Within HSE03, SnGe2O6 [C2/c] is found to have a calculated energy band gap of 3.89 eV.
The (010) surface of TaNbP2 [Pc] (9.4 Å film) was studied in PBEsol, where its vacuum work function equals 4.04 eV.
The (0001) face of geikielite (magnesium titanate) (14.0 Å thin film) was studied in PBE, where its electron affinity (EA) equals 2.00 eV.
A Hf-for-Ta substitution (Hf(Ta)) in tantalum niobium vanadium nitride (TaNbVN3) [P3m1] (substitution level 1/4) was studied in SevenNet-0 (machine-learned potential), where its substitution energy E_sub equals -1.02 eV.
A 2D sheet of B2CSe [R3m] (thickness of 3 layers) was studied in LAK, where its hole effective mass (harmonic mean over directions) equals 0.243 m₀.
Within PBEsol, V2TaNbS8 [Immm] is found to have a formation energy of -0.90 eV per atom.
BiSbSTe2 [Pm] was studied in PBEsol, where its lattice parameter a equals 7.258 Å, its length of lattice vector b equals 4.196 Å, its lattice constant c equals 10.37 Å, its D_calc equals 6.720 g/cm³, its mean nearest-neighbor separation equals 2.826 Å and its angle between the a and c axes of the conventional cell equals 104.7 °.
A neutral Y vacancy defect (Vac(Y)) (site 3 of 3) in yttrium lutetium oxide (Y3LuO6) [R3] (30 atoms/cell) was studied in PBE, where its total spin moment m_s of the cell equals 3 Bohr magnetons and its highest spin moment of any atom equals 0.487 Bohr magnetons.